fourth transition state in the aqueous cleavage of the In-P bond of In(OH)2(H2O)-PH2 (a cluster model of InP) by acetic acid, 3 further explicit waters, etchant at 1 mol/L, a path on which the metal first binds the new group; at this point: In-O breaks; B3LYP-D4/C-PCM; internuclear distance of the scissile In–P bond to the leaving group 2.696 Å; magnitude of the imaginary frequency ν‡ 30 cm⁻¹